First-principles data

Formula & Symmetry & Method & Atomic volume [Å3/atom] \\
\hline
Mn₂CoCuSe₄ & #82 & r2SCAN & 22.4 \\
monoclinic BiMoI$_4$Br$_2$ & C2 & r²SCAN+rVV10 & 49.8 \\